Ti₅Mn₄Co(110) surface (P4/mmm), 6.2 Å thick film by DFT-r2SCAN (remark: doubtful) → E_surf 2.06 J/m^2
GeSiO4 (P21/c), (001) surface, 9.4 Å film by SCAN (remark: doubtful: it includes the strain energy of another functional's geometry) → E_surf 1.98 J/m^2
Y₆AuAg₅(001) surface (P2/m), 22.8 Å thick film by DFT-r2SCAN → E_surf 1.11 J/m^2
RbLi₂F₃(100) surface (I4/mmm), 9.6 Å thick film by optPBE-vdW (remark: doubtful: it includes the strain energy of another functional's geometry) → E_surf 0.52 J/m^2
BaGaSbF(100) surface (P4/nmm), 9.6 Å thick film by r²SCAN+D3(BJ)-ATM+SOC → E_surf 0.45 J/m^2
In₂Al(001) surface (C2/c), 6.7 Å thick film by DFT-PBEsol → E_surf 0.60 J/m^2
IrCu (C2/m), (010) surface, 8.0 Å film by PET-OMat-S (machine-learned potential) → E_surf 2.02 J/m^2
SrTe₃(100) surface (P4̄2₁m), 11.6 Å thick film by DFT-HSE06 (remark: doubtful: it includes the strain energy of another functional's geometry) → E_surf 0.17 J/m^2